DFT results

FeAsSe (P21/c, No. 14), temperature: 300 K by r²SCAN => frequency below which heat is carried in 100 nm grains (50%) 119 cm-1, frequency below which heat is carried in 100 nm grains (90%) 210 cm-1
Na3BiMg2O6 (C2/m, No. 12), temperature: 300 K by r²SCAN => frequency below which heat is carried in 100 nm grains (50%) 95 cm-1, frequency below which heat is carried in 100 nm grains (90%) 283 cm-1
FeAsP (P21/c, No. 14), temperature: 600 K by r²SCAN => frequency below which heat is carried in 100 nm grains (50%) 131 cm-1, frequency below which heat is carried in 100 nm grains (90%) 264 cm-1
Sr2CaS3 (Immm), at 300 K by r2SCAN+rVV10 => frequency below which heat is carried in 100 nm grains (50%) 91 cm-1, frequency below which heat is carried in 100 nm grains (90%) 168 cm-1
Ag2Nb4O11 (Cc, No. 9), temperature: 300 K by r²SCAN => frequency below which heat is carried in 100 nm grains (50%) 102 cm-1, frequency below which heat is carried in 100 nm grains (90%) 385 cm-1
CoPtIrO6 (P-31c, No. 163), temperature: 600 K by r2SCAN+U => frequency below which heat is carried in 100 nm grains (50%) 89 cm-1, frequency below which heat is carried in 100 nm grains (90%) 216 cm-1
SrLa2HfO6 (R3, No. 146), temperature: 300 K by r²SCAN => frequency below which heat is carried in 100 nm grains (50%) 56 cm-1, frequency below which heat is carried in 100 nm grains (90%) 150 cm-1
Nd2Pt2O7 (Fd-3m, No. 227), temperature: 600 K by r²SCAN => frequency below which heat is carried in 100 nm grains (50%) 74 cm-1, frequency below which heat is carried in 100 nm grains (90%) 245 cm-1
FeSeS (Pmn21, No. 31), temperature: 600 K by r²SCAN => frequency below which heat is carried in 100 nm grains (50%) 135 cm-1, frequency below which heat is carried in 100 nm grains (90%) 252 cm-1
YIn(AsO4)2 (I-4m2, No. 119), temperature: 300 K by r²SCAN => frequency below which heat is carried in 100 nm grains (50%) 82 cm-1, frequency below which heat is carried in 100 nm grains (90%) 242 cm-1
TiFeIrAl (F-43m, No. 216), temperature: 600 K by r²SCAN => frequency below which heat is carried in 100 nm grains (50%) 113 cm-1, frequency below which heat is carried in 100 nm grains (90%) 302 cm-1
Fe3VSe4 (P-4, No. 81), temperature: 600 K by r²SCAN => frequency below which heat is carried in 100 nm grains (50%) 40 cm-1, frequency below which heat is carried in 100 nm grains (90%) 104 cm-1
CaCu3Ga2Sb2O12 (Pn-3), at 300 K by r²SCAN => frequency below which heat is carried in 100 nm grains (50%) 88 cm-1, frequency below which heat is carried in 100 nm grains (90%) 209 cm-1
MnInCr2O6 (P1), at 300 K by r2SCAN+U => frequency below which heat is carried in 100 nm grains (50%) 96 cm-1, frequency below which heat is carried in 100 nm grains (90%) 279 cm-1
Sr3(BO3)P (P63/mmc, No. 194), temperature: 600 K by r²SCAN => frequency below which heat is carried in 100 nm grains (50%) 60 cm-1, frequency below which heat is carried in 100 nm grains (90%) 196 cm-1
Y2HfO5 (Cmcm, No. 63), temperature: 300 K by r²SCAN => frequency below which heat is carried in 100 nm grains (50%) 86 cm-1, frequency below which heat is carried in 100 nm grains (90%) 262 cm-1